Calculated properties

We ran DFT (r2SCAN) on HfTi3N (Pmn21) and found that its bulk modulus is 143 GPa.
We ran DFT (r2SCAN) on KLiTiF6 (Pnma) and found that its bulk modulus is 39 GPa.